When a Fe substitutional on Al in cubic AlAs is calculated with DD-RSH-CAM, the d$_{NN}$(Fe–As) at q = 0 is 2.48 Å, the off-center displacement of Fe (charge state 0) is 0.02 Å, the d$_{NN}$(Fe–As) at q = -1 is 2.51 Å and the off-center displacement of Fe (charge state -1) is 0.03 Å.